According to r2SCAN+rVV10, a slab model of the tetragonal ZrO2 (110) surface (P42/nmc, free-standing, 6 cation layers) (hkl for a 3.6 × 3.6 × 5.2 Å cell, ε_biax = -3%, bare) (remark: not checked against measurements; it may have no barrier to the lower form; only metastable) has a γ_surf (mean of both faces, relative to the equally strained crystal) of 1.93 J m-2, an E − E_bulk(monoclinic P21/c, unstrained) of 651.0 meV per cation, a relative energy (vs. this slab's lowest-energy structure found) of 121 meV per cation and an absolute vacuum-level difference between the two surfaces of 0.00 eV.
According to r2SCAN on r2SCAN+rVV10 geometries, an isolated slab with 6 metal-atom layers built from bulk antipolar Pbca HfO2 in the (100) orientation (hkl in the 10.0 × 5.2 × 5.0 Å cell setting, 1 HF/26 Å² adsorbed on each face) (remark: not checked against measurements) has a γ_surf (mean of both faces, relative to the crystal and free HF at 0 K) of 0.60 J m-2, a relative energy (references: bulk monoclinic P21/c and free HF, 0 K) of 208.0 meV per cation, an E_rel of the parent crystal (reference: bulk monoclinic P21/c) of 44.1 meV per cation and a ΔE_ads per HF vs. the bare slab (exothermic if negative) of -2.483 eV.
According to r2SCAN+rVV10, a free-standing (001) film of 6 cation layers cut from antipolar orthorhombic (Pbca) Hf0.5Zr0.5O2 (indexed on a 10.0 × 5.2 × 5.1 Å cell, Hf and Zr in alternate planes, at -1.5% biaxial strain, bare) (remark: not checked against measurements) has a γ_surf (mean of both faces, relative to the equally strained crystal) of 2.13 J m-2, an E − E_bulk(monoclinic P21/c, unstrained) of 611.5 meV per cation, a relative energy of the identically strained bulk counterpart (unstrained monoclinic P21/c bulk taken as zero) of 46.1 meV per cation and an absolute vacuum-level difference between the two surfaces of 0.00 eV.